Computed values

At the rev-vdW-DF2 level, the surface dissociation step HfF₃* + * → HfF₂* + F* on Hf/N-terminated HfN(100) (remark: this method puts whole depositions too far uphill) shows a ΔE_rxn (species adsorbed separately) of 0.22 eV.

According to r²SCAN+rVV10, MoF₆ on the clean bixbyite Y₂O₃(111) surface (coverage 0.52 per nm², reacted: split into MoF5 (on O and Y) and F (on Y), 1 Mo-F bond opened) (remark: not checked against measurements; other products may be lower) has a ΔE_ads, reactive, from the gas phase (exothermic < 0) of -3.77 eV.

According to HSE06-D3(BJ)//r²SCAN+rVV10, the ligand transfer F* + SiCl4 → Cl* + SiFCl3, which hands Cl to a top Ga atom (originally bonded to 5 F; already with 2 Cl in place of as many F) on GaF3(01-12) at its fivefold site (2.01 nm² cell) (remark: r2SCAN+rVV10 missed its lab check on barriers; a higher saddle may lie on the way; other bonds change too) has an activation energy from an intermediate of 0.62 eV, a transition-state energy relative to the separated reactants of -0.06 eV, a reverse activation energy from the adsorbed products of 0.85 eV and an E_a,overall (largest rise from any state to a later one, incl. desorption) of 0.62 eV.

According to r²SCAN with semicore states, an O atom (bonded to 2 Ga and 1 Zn at 1.85 to 1.89 Å) in amorphous mixed oxide of indium, gallium and zinc in the atomic proportions 1:2:1 (defect-free, quenched sample 7) (remark: such values missed their lab check; a learned potential made the glass) has an oxygen-17 quadrupolar coupling C_Q of 5.14 MHz.

According to PBEsol + non-self-consistent spin-orbit coupling on rescaled r²SCAN geometries, a free-standing 0.7 nm thick (112) film of Al3Hf (space group I4/mmm) (D022 structure, 3 atomic layers, 300 K, current along [11-1]) (remark: not checked against measurements) has a ballistic-limit G/W of 3.87 G₀/nm, a ballistic conductance normalised to cross-sectional area of 0.426 ×10¹⁵ S/m², a ballistic conductance per unit area normalised by its bulk value of 0.888 and a conductivity relative to bulk at the same constant relaxation time of 0.441.

At the PBEsol at r²SCAN's lattice level, a substitutional gallium impurity at the zinc site next to a substitutional sodium impurity at the zinc site in zincite (zinc(II) oxide) (charge 0, C1 symmetry) (remark: the defect has a further local mode, which wasn't calculated) shows an average Na–O bond length over 4 bonds to the defect Na of 2.193 angstrom.

At the binary-encounter-Bethe (BEB) theory on G0W0 levels//ωB97X-D3(BJ) level, gaseous Ta(OEt)2 (name: diethoxotantalum) (remark: not checked against measurements; a ground state's spin is unsure) shows an electron-impact TICS at 50 eV of 20.9 Å², an electron-impact TICS at 70 eV of 21.8 Å², an electron-impact TICS at 100 eV of 21.1 Å², an electron-impact TICS at 200 eV of 16.7 Å², an electron-impact TICS at 500 eV of 9.84 Å² and an electron-impact TICS at 1000 eV of 5.97 Å².

According to ωB97X-D3(BJ), the protolytic elimination of HBr from W(NH₂)₂Br₃ + NH₃ to form W(NH₂)₃Br₂ in the gas phase has a Δ_rS(298 K, 1 bar) of -3.8 J/(mol K) and a ΔZPE_rxn of -8.5 kJ/mol.

According to optB86b-vdW on r²SCAN geometries, cadmium diffusing by the vacancy mechanism in trinickel silicide (space group Pm3̄m) (on Ni's site, paired with a vacancy of Ni) (remark: not checked against measurements; an upper bound; activation energies built on it missed their lab check) has an activation energy for migration in three dimensions of 1.16 eV and a peak energy of the highest impurity–vacancy exchange step, measured from the most strongly bound impurity–vacancy pair of 0.29 eV.

At the TASK level, a regular Si-Si bond with added H and OH near the interface of SiO2 on Si(001) (model 3) (1.6 Å into the Si from interface 1) (remark: one site in one model; one charge is only metastable; a lower structure may be missing; its depth differs with its charge; the same calculation in HSE06 missed its lab check) shows an E_t − E_v (+2/0), Si of -0.26 eV.

According to r²SCAN with semicore states, a Ga atom (bonded to 4 O at 1.80 to 1.87 Å) (the higher in coupling of 2 such) in amorphous InGaO_x (In/Ga = 1/2) (defect-free, quenched sample 8) (remark: such values missed their lab check; a learned potential made the glass) has a ⁷¹Ga NMR quadrupolar coupling parameter C_Q of 16.9 MHz.

At the B2GP-PLYP-D3(BJ)//ωB97X-D3(BJ) level, the gas-phase ion-pair formation e⁻ + Si(NMe2)(OMe) → Si(OMe)⁻ + NMe2⁺ (rearranged) + e⁻ (remark: not checked against measurements) shows a thermodynamic threshold energy at 0 K of 9.30 eV.

At the r²SCAN level, an O atom (bonded to 3 In and 1 Ga; 3.76 Å from the defect) at an O vacancy (charge 0; the missing O was bonded to 4 In; nearest metals In at 1.4 Å, In at 2.1 Å, In at 2.2 Å, In at 2.5 Å and In at 3.8 Å) in amorphous mixed oxide of indium, gallium and zinc in the atomic proportions 10:1:1 (remark: not checked against measurements; a learned potential made the glass; it may ionize in a larger cell; with the core hole its sign may differ) shows an initial-state O 1s core-level binding energy shift relative to the O average in the defect-free film of 0.47 eV and an initial-state contribution to the O 1s binding energy shift, referenced to the same atom with no defect present of 0.02 eV.

At the r²SCAN on HSE06 geometries level, Be on Ga's site next to Mg on Ga's site in beta-Ga2O3 (space group C2/m) (charge -1, spin 1/2, on the Ga site with 4 O at a mean 1.84 Å and the Ga site with 6 O at a mean 2.00 Å, about C1 symmetry, nucleus: Ga with 4 O at 1.83 to 1.86 Å, 3.36 Å from the atom with the most spin) shows a ⁶⁹Ga quadrupole coupling constant of -17.0 MHz and an integrated spin magnetization in the atom's Voronoi volume of -0.001 electrons.

At the r²SCAN+rVV10 level, the band of the Ga-O stretch of O bonded to Ga, In and Zn (mixed with the Zn-O stretch of O bonded to two Ga and two Zn; one mode per cell) at the reacting site after the step O-H* + ZnEt2 → O-ZnEt* + C2H6 on amorphous InGaZnO4 with 6.9 OH per nm² (1.2 nm² cell) (remark: one small patch, and a learned potential made the glass; the product may have lower forms) shows an average interatomic distance in the bonds that stretch of 1.901 angstrom.

At the optB88-vdW on rev-vdW-DF2 geometries level, an ordered monolayer of the phosphonic acid C7H9O3P (R-PO(OH)2 → RPO3H* + ½ H2, R = benzyl) on bare Au(111) (4.58 molecules per nm², 2 per cell) (remark: not checked against measurements; noisy by about 0.05 eV; without the herringbone reconstruction) shows a substrate workfunction (WF) before SAM deposition of 5.50 eV.

According to r²SCAN, zinc interstitial migration in palladium silicide (space group P6̄2m) has a Bader charge on Zn in the most stable configuration of 0.40 e, a local magnetic moment on Zn in the most stable configuration of 0 μ_B, a ground-state relaxation volume of 15.7 Å³, a closest Zn-Pd contact in the lowest-energy structure of 2.46 angstrom and a closest Zn-Si contact in the lowest-energy structure of 2.61 angstrom.

According to RPBE//rev-vdW-DF2, Al(C₂H₅)₃ adsorbed on an Al/Ni-terminated NiAl(110) slab already carrying 2.4 dmap per nm² (1.64 nm² cell, dmap: 1-dimethylamino-2-propoxide) (remark: the same calculation in rev-vdW-DF2 missed its lab check on clean surfaces; it may split as it lands; the layer has a lower arrangement that the search missed) has a binding energy to the surface (negative if bound) of 0.37 eV.

At the PW6B95-D3(BJ)//ωB97X-D3(BJ) level, the gas-phase oxidative addition Ir(acac)(CO)2 + GeH4 → IrH(GeH3)(acac)(CO)2 (acac: acetylacetonate) (remark: the same calculation in ωB97M-V missed its lab check on transition metals' reaction enthalpies) shows a reaction enthalpy ΔH_r (298 K) of -21.4 kJ/mol.

At the PBEsol on rescaled r²SCAN geometries level, Cl at a vacancy trap on the Ti sublattice of Ti₂CN (space group I4₁/amd) (remark: not checked against measurements; the lowest interstitial has a host atom off its site, which may take a high barrier to reach; in the undisturbed crystal it would dissolve less, bind to vacancies much more strongly and perhaps move faster; the small cell strains the interstitial, raising its energy) shows a base-10 logarithm of the number of vacancies per host atom needed to bind half of the chlorine atoms at 100 °C of -78.1, a base-10 logarithm of the number of vacancies per host atom needed to bind half of the chlorine atoms at 400 °C of -43.4 and a base-10 logarithm of the number of vacancies per host atom needed to bind half of the chlorine atoms at 800 °C of -27.2.

At the RPBE on rescaled r²SCAN geometries level, a free-standing 1.41 nm thick (100) film of Mo3Si (space group Pm-3n) (11 atomic layers, both faces Mo/Si-terminated, 300 K, current along the more conductive in-plane <100> axis) (remark: not checked against measurements) shows a ballistic Landauer conductance per unit width at μ − E_F = -0.2 eV of 11.0 G₀/nm, a ballistic Landauer conductance per unit width at μ − E_F = -0.1 eV of 12.5 G₀/nm, a ballistic Landauer conductance per unit width at μ − E_F = +0.1 eV of 13.0 G₀/nm and a ballistic Landauer conductance per unit width at μ − E_F = +0.2 eV of 12.9 G₀/nm.

According to r²SCAN on r²SCAN+rVV10 geometries, an O atom (in Cl2OV; bonded to V; accepting an H bond from O) of the adsorbed product of the step O-H* + VOCl3 → O-VOCl2* + HCl on hydroxylated α-Al2O3(0001), with 15.3 bridging OH per nm² (coverage 0.73 per nm²) (remark: the product may have lower forms) has a Q_Bader of O (ground state) of -0.73 e.

According to RPBE//rev-vdW-DF2, the reaction RhCp(CO)2* → Rh(CO)2* + (Cp)* on Rh(111) precovered with 7.6 CO per nm² (1.57 nm² cell) (remark: DFT didn't follow the whole path) has an activation energy from the adsorbed reactant of 2.44 eV and an E_a,app (from the gas-phase reactant) of 2.38 eV.

At the HSE06 on r²SCAN geometries level, an O atom (bonded to 2 Ga and 1 Zn; 3.64 Å from the defect) at interstitial H (charge -1; as H on metal; nearest metals Zn at 1.6 Å, In at 1.9 Å, Zn at 2.4 Å, Zn at 2.5 Å and Ga at 2.9 Å) in amorphous mixed oxide of indium, gallium and zinc in the atomic proportions 2:1:3 (remark: such values missed their lab check; a learned potential made the glass; usually not the lowest form at this charge) shows an oxygen-17 quadrupolar coupling C_Q of 5.57 MHz.